crystal, space group, theory, formation energy [eV/atom]
Co₇V₃, C2/m, DFT-r2SCAN, -0.01
K₂RbAsBr₆, R3, r2SCAN+rVV10, -1.34
LaIn7, Fm-3m, DFT-r2SCAN, -0.25
Y2NiZn, Amm2, DFT-r2SCAN, -0.34
Ho₂NdK₃S₆, C2/m, r2SCAN+rVV10, -2.18
ScMg3In, R3m, DFT-r2SCAN, -0.14
Bi₃B₇O₁₂, P-1, DFT-r2SCAN, -2.12
ZnMn3O(PO4)3, P21/m, r2SCAN+U, -2.23
AlY₄Ge₃, Pmm2, DFT-r2SCAN, -0.89
ZnLa₂Sr, P4/mmm, DFT-r2SCAN, -0.11
C₁₈H₁₂N₄, P-1, r2SCAN+rVV10, 0.12
CoAs₂Te₂O₁₀, P-1, r2SCAN+U, -1.26